Formula, Functional, Remark, Index of refraction at 1550 nm
glassy Te0.37Se0.27Sb0.25Ge0.11, r²SCAN with HSE06's shift, a learned potential made the glass, 3.977